DFT results

Q: What does vdW-DF-cx give for NaAlAsH (space group P63mc)?
A: The E$_{f}$ is -0.42 eV atom⁻¹.

Q: What does LDA give for LiY4Zn2Al (space group R-3m)?
A: The computed E$_{g}$ is 0.00 eV.

Q: What does r2SCAN give for Ti$_{2}$TaMo$_{3}$ (space group No. 10)?
A: The E$_{f}$ is -0.07 eV atom⁻¹.

Task: estimate the PBEsol result for MgScZr$_{2}$ (space group No. 25) (remark: without LO-TO splitting).
Answer: highest phonon wavenumber at q = 0 (without LO–TO splitting) 238 1/cm

Q: What does PBEsol give for TiRh2 (space group Cmmm)?
A: The average volume per atom is 14.0 Å³/atom.

Task: estimate the SevenNet-l3i5 (machine-learned potential) result for Mg$_{2}$Pd$_{3}$Sb (space group No. 12).
Answer: average volume per atom 17.1 Å³/atom

Task: estimate the PBEsol result for La4Ru4Si3Ge (space group I4mm).
Answer: lowest zone-center optical phonon frequency (negative if imaginary) 85.42 1/cm

Task: estimate the PET-OMat-S (machine-learned potential) result for PbSi$_{4}$C$_{4}$Sn (space group No. 156) (fixed GeSi$_{4}$C$_{4}$Sn cell).
Answer: lowest zone-center optical phonon frequency (negative if imaginary) -143.8 1/cm

Q: What does HSE06 give for MgAs$_{2}$ (space group No. 33)?
A: The computed minimum vertical band gap is 2.047 eV.

Q: What does HSEsol give for Mg2CuAu4 (space group I4/mmm)?
A: The average volume per atom is 17.4 Å³/atom.

Task: estimate the PET-OMat-S (machine-learned potential) result for TaNbRu4Rh2 (space group P4/mmm).
Answer: shear modulus (VRH average) 116.9 GPa, Young's modulus (Voigt–Reuss–Hill average) 303.5 GPa, elastic modulus C$_{11}$ 436.3 GPa, elastic modulus C$_{12}$ 118.8 GPa, elastic modulus C$_{13}$ 204.2 GPa and elastic modulus C$_{33}$ 330.3 GPa

Task: estimate the DSH result for Rb2BaCd2O4 (space group C2/m).
Answer: computed minimum vertical band gap 4.147 eV